CuInO3 (R3m), (11-20) surface, 6.8 Å film
functional: r²SCAN+D4
electron affinity: 5.59 eV

AlBNP (11-20) surface (P3m1, #156), 9.5 Å thick layer
functional: LDA
electron affinity: 3.63 eV

ZrTiI4, 2D sheet
functional: HSE06
electron affinity: 3.87 eV

GaTeSiAs (P3m1, #156), 2D sheet, 2-layer slab
functional: vdW-DF-C09
remark: doubtful
electron affinity: 4.48 eV

barium titanate (001) surface (P21/m, #11), 12.6 Å thick layer
functional: vdW-DF2
electron affinity: 2.12 eV
experiment: BaTiO3 (P4mm): electron affinity 3.82 eV

CdInSbS (11-20) surface (R3m, #160), 11.0 Å thick layer
functional: r²SCAN+SOC
electron affinity: 3.96 eV

silicon monosulfide (Cmc21, #36), 2D sheet, 4-layer slab
functional: HSE06+D3
electron affinity: 4.47 eV

ScBN2 (11-20) surface (P3m1, #156), 4.6 Å thick layer
functional: HSE06
electron affinity: 1.51 eV